Formula & Space group & Theory & Mean distance from Ca to its 7 nearest neighbours [Å] & Mean distance from Li to its 7 nearest neighbours [Å] \\
\hline
Li2CaLa3Co3Cu3 & C2 & r²SCAN & 2.964 & 2.926 \\
LiCa2La3Co3Cu3 & C2 & r²SCAN & 2.997 & 2.942 \\